DFT results

atomic Br adsorbed on bare RuAl(110), coverage 1.00 per nm² by RPBE → shortest bond from adsorbate Br to surface Ru 2.60 Å